Computed values

- hydroxylated α-Al2O3(0001) surface with 15.3 bridging OH groups per nm², band of the O-H stretch of hydrogen-bonded OH bonded to two Al and Hf (2 modes per cell) at the reacting site after the step O-H* + HfI4 → O-HfI3* + HI, A_cell = 1.4 nm²: rev-vdW-DF2 (remark: such values missed their lab check in r2SCAN+rVV10; the product may have lower forms) intensity-weighted mean harmonic frequency 3197 cm-1
- barium-doped ZrO2 in the polar Pca2_1 phase, Ba on 3.12% of cation sites with compensating V_O on 1.56% of O sites, in-plane lattice fixed to the polar phase's (001) plane at -1% biaxial strain, most stable orientation of this phase, one Zr31BaO63 special quasirandom structure: r2SCAN+rVV10 mean atomic charge of Ba from Bader analysis 1.53 e, mean atomic charge of Zr from Bader analysis 2.68 e, mean atomic charge of O from Bader analysis -1.34 e
- H interstitial close to the Si(001)/HfO2 interface, 0.3 Å into the Si from interface 1, the upper (001) face of Si against HfO2, bonded to 1 O at charge +1, bonded to 2 Hf at charge -1: r²SCAN (remark: one site in one model; shallow levels aren't counted; its depth differs with its charge) single stable charge state over the full range of EF in the Si gap 1 e
- monoclinic (P21/c) Hf0.5Zr0.5O2 with La on 12.5% of the cation sites and compensating vacancies on 3.12% of the O sites, stress-free, one quasi-random Hf14Zr14La4O62 cell: r2SCAN+rVV10 beta angle of the monoclinic unit cell 98.4 deg, V per cation 36.02 Å³
- the midpoint of the slip by 1/6[11-2] on (111) in a random fcc Al0.917Zn0.083 alloy, without segregation: RPBE on r2SCAN geometries (remark: not checked against measurements) GSF energy 143 mJ/m²
- the gas-phase dissociative ionization e⁻ + GaCpMe → GaCp + CH3⁺ + 2 e⁻: r2SCAN-D4//ωB97X-D3(BJ) (remark: not checked against measurements) reaction threshold energy from thermochemistry at 0 K 10.43 eV
- low quartz (SiO2), C–Li defect pair (C_Si–Li_i), charge -1, C1 symmetry, local vibrational mode: the 2nd highest of 3, an asymmetric O-C-O stretch, in a phonon gap: r²SCAN (remark: its lab check passed, but had no case like this) ν_harm 1018 cm-1, harmonic vibrational wavenumber after ¹²C → ¹³C isotopic substitution of the defect's C 999 cm-1
- wurtzite Al0.75Sc0.25N containing 16.7 at.% lanthanum relative to total cations, (0001) film, biaxial strain ε = -3%, one quasi-random cation arrangement in an Al28Sc12La8N48 cell: LDA (remark: not checked against measurements) a-axis length 3.240 Å, unit-cell dimension along the c axis 5.303 Å
- AlN(0001) with every outermost Al atom capped, 75% by NH2 and 25% by NH3, reaction N-H* + HfCpCl3 → N-HfCl3* + CpH (HfCpCl3 = trichloro(cyclopentadienyl)hafnium), supercell area 1.00 nm², p_gas = 10 Pa: transition-state theory on rev-vdW-DF2//r2SCAN+rVV10 (remark: this method missed its lab check on sticking probabilities; the polar slab has an unscreened field; the saddle may be that of another motion; with estimated vibrations) log k (base 10, k in s⁻¹) for the surface reaction from the adsorbed state at 250 °C -4.5
- thermal ALD of MoSi2 on Si-terminated tetragonal MoSi2(112) from MoF6, then SiCl4, then H2, doses: 10 Pa for 2 s then 100 Pa for 10 s then 100 Pa for 10 s, with 5 s purges: a mean-field microkinetic model on rev-vdW-DF2 (worse than guessing on published processes) (remark: this model missed its lab check; saturation is unsure, as dense layers rebuild the surface; no growth of MoSi2; that may be false, as this functional puts deposition too far uphill) net Mo growth per cycle at 400 °C 0.0065 atoms/nm², net Si growth per cycle at 400 °C 0.00 atoms/nm²
- (111)-oriented silicon in which every top surface atom carries one H atom, etch step (*Si)GeH2Cl + HF(g) → *SiH + GeH2ClF(g) (HF breaking the last Ge-Si back bond), 1.15 nm² slab model: RPBE//r2SCAN+rVV10 (remark: not checked against measurements) pre-reaction adsorption energy (negative = favorable) -0.12 eV, ΔE (separated reactants → separated products) -0.35 eV, adsorbed product complex energy with respect to the isolated reactants -0.26 eV, desorption energy E_des of the volatile product -0.09 eV
- dissociative attachment process e + GeH2Br → Br⁻ + GeH2 in the gas phase: r2SCAN-D4//ωB97X-D3(BJ) (remark: not checked against measurements) reaction threshold energy from thermochemistry at 0 K -0.59 eV
- aqueous [BiCl(OH)(H2O)4]⁺, pentagonal pyramidal, singlet: ωB97M-V/SMD//B3LYP-D4 with no outer waters WBO(Bi–Cl) 0.59, bond order between bismuth and coordinated OH⁻ from Wiberg analysis 0.72, minimum Bi–water Wiberg bond order 0.15, largest Wiberg index between bismuth and any aqua ligand 0.23
- the reaction CHCHCCCH* → CHCHC* + CHC* on Co/Si-terminated CoSi(100): rev-vdW-DF2 d(C–C) at the saddle point for the bond being cleaved 2.17 Å, magnitude of the TS imaginary frequency with the slab atoms held fixed 292 cm-1, net Bader charge of the adsorbate at the transition state -2.60 e, ZPE difference between transition state and initial state -0.07 eV
- reaction Ru(Cp)* → Ru* + (Cp)* on Ru/Si-terminated CsCl-type RuSi(110): r2SCAN+rVV10//rev-vdW-DF2 (remark: the same calculation in rev-vdW-DF2 missed its lab check) ETS − EIS, with the adsorbed reactant as initial state 1.93 eV
- zinc-blende GaP (space group F-43m), vacancy of P, charge -2, spin 1/2, about C2 symmetry, nucleus: P with 4 Ga at 2.35 to 2.56 Å, 2.56 Å from the atom with the most spin, mean of 2 alike: HSE06 (remark: this charge is never the stable one) Voronoi atomic spin population ρ 0.055 electrons, PAW-sphere s spin population of the atom 0.012 electrons, p-orbital spin population in the atom's PAW sphere 0.018 electrons, Nd↑ − Nd↓ in the atom's PAW sphere 0.003 electrons